DFT results

Calculations on the band of the bend of CH bonded to two C and Ru (the 2nd highest in wavenumber of 5 such; one mode per cell) at the reacting site after the step O-H* + RuCp2 → O-Ru(C5H5)* + CpH on α-cristobalite SiO2(101) surface with 4.9 single silanol groups per nm² (A_cell = 1.6 nm²) with DFT-PBEsol (remark: such values missed their lab check in r2SCAN+rVV10; the product may have lower forms) yield a harmonic frequency of 1212 cm⁻¹.

With ωB97M-V//ωB97X-D3(BJ), we obtain for the gas-phase dissociative electron attachment e⁻ + Ru(PhEt)(C4H6) → Ru(PhEt)⁻ + 1,3-C4H6 (PhEt: ethylbenzene, ligand: butadiene) (remark: not checked against measurements) a thermochemical threshold at 0 K of 3.17 eV.

Calculations on rock-salt MgO with 1 Be for Mg in 16 formula units ((111) film at +2% biaxial strain, space group Cm, pseudocubic axes a ≤ b ≤ c, single domain at 0 K and fixed strain) with r2SCAN+rVV10 with PBEsol's Born charges and ε∞ (remark: not checked against measurements; r2SCAN+rVV10 misses the rise in permittivity seen in real (Be,Mg)O films) yield an out-of-plane dielectric constant between fields of ±1 MV/cm of 10.3, a P_ind normal to the film (E = 1 MV/cm) of 0.83 μC cm⁻² and a stored energy density at an out-of-plane field of 1 MV/cm of 0.41 J/cm³.

Calculations on monoclinic (P21/c) ZrO2 where Al occupies 3.12% of the cation sites and F occupies 1.56% of the anion sites (zero stress, one Zr31AlO63F special quasirandom structure (SQS)) with r2SCAN+rVV10 yield a monoclinic β angle of 99.1 deg and a V/N_cation of 35.01 Å^3.